Calculated properties

Ta8NbS (P4/nmm, No. 129)
functional: r2SCAN+rVV10
ΔEf: -0.2 eV/atom

NaLaFe2O6 (Fm-3m, No. 225)
functional: r²SCAN
ΔEf: -2.1 eV/atom

Rh2Pd3In6 (P4/mmm)
functional: GGA-PBE
ΔEf: -0.4 eV/atom

CrSeBr (F-43m)
functional: GGA-PBE
ΔEf: -0.7 eV/atom

cesium thorate (P63/mcm, No. 193)
functional: r2SCAN+rVV10
ΔEf: -2.6 eV/atom

BaRhBi (P213, No. 198)
functional: r2SCAN+rVV10
ΔEf: -0.6 eV/atom

arsenic(III) oxide (Pnma, No. 62), NSP calculation
functional: r²SCAN
ΔEf: -1.2 eV/atom
measured: As2O3 (claudetite, P21/c): formation enthalpy -156.16 kcal/mol (298 K)

Sr2TaO3N (Cmcm)
functional: r2SCANh
ΔEf: -2.8 eV/atom

WMnCo6 (P-6m2)
functional: r²SCAN
ΔEf: 0.1 eV/atom

Sr2CaSnSe4 (Cm, No. 8)
functional: r²SCAN
ΔEf: -1.9 eV/atom

Tl4PbSe3 (I4/mcm, No. 140)
functional: r²SCAN
ΔEf: -0.5 eV/atom

scheelite-type LiBiF4
functional: r²SCAN
ΔEf: -2.8 eV/atom

CsNaThF6 (R-3, No. 148)
functional: r²SCAN
ΔEf: -3.8 eV/atom

FeF3 (P4/mbm)
functional: r2SCAN+U
ΔEf: -2.6 eV/atom
measured: FeF3 (trigonal, R-3c): formation enthalpy -1042 kJ/mol

NaMg2InS4 (I-42m, No. 121)
functional: r²SCAN
ΔEf: -1.3 eV/atom

vanadium monoxide (Amm2, No. 38)
functional: r2SCAN+U+rVV10
ΔEf: -2.1 eV/atom
measured: VO (Fm-3m): formation enthalpy -432 kJ/mol (298 K)